First-principles data

compound & symmetry & case & theory & result \\
\hline
rhombohedral perovskite LaAlO$_3$ & - & hydrogen at an interstitial site next to hydrogen at an interstitial site, charge +2, Ci symmetry, atom: one of the defect's two H, with 1 O and 2 La as neighbours & DFT-r2SCAN & distance H···O (to the nearest acceptor that the O-H faces) 1.83 Å; distance O···O (to the nearest acceptor that the O-H faces) 2.59 Å; angle O-H···O (to the nearest acceptor that the O-H faces) 132 degrees \\
cubic Y$_2$O$_3$ & Ia-3, no. 206 & hydrogen at an interstitial site next to interstitial oxygen, charge -1, C1 symmetry, atom: the defect's H, with 1 O and 3 Y as neighbours & DFT-r2SCAN & distance H···O (to the nearest acceptor that the O-H faces) 1.48 Å; distance O···O (to the nearest acceptor that the O-H faces) 2.44 Å; angle O-H···O (to the nearest acceptor that the O-H faces) 158 degrees \\
α-quartz GeO$_2$ & P3$_1$21, no. 152 & nitrogen-on-oxygen substitution next to hydrogen at an interstitial site, charge 0, C1 symmetry & DFT-r2SCAN & distance H···O (to the nearest acceptor that the defect's H faces) 2.242 Å; bond length N-H (at the defect) 1.022 Å; net spin moment 0 μB \\
anatase (TiO$_2$) & - & yttrium-on-titanium substitution next to hydrogen at an interstitial site, charge 0, C1 but nearly Cs symmetry, atom: the defect's H, with 1 O as neighbours & DFT-r2SCAN & distance H···O (to the nearest acceptor that the O-H faces) 2.07 Å; distance O···O (to the nearest acceptor that the O-H faces) 2.58 Å; angle O-H···O (to the nearest acceptor that the O-H faces) 111 degrees \\